First-principles data

Task: estimate the scalar-relativistic r2SCAN result for the isolated neutral Ge–Nb diatomic system (lowest-energy state found, classical scattering from the repulsive branch, Nb incident on Ge at rest, as a function of laboratory energy) (remark: not checked against measurements).
Answer: nuclear stopping cross section (at 228 eV) 490 eV Å², nuclear stopping cross section (at 684 eV) 910 eV Å², nuclear stopping cross section (at 2279 eV) 1630 eV Å² and nuclear stopping cross section (at 6838 eV) 2640 eV Å²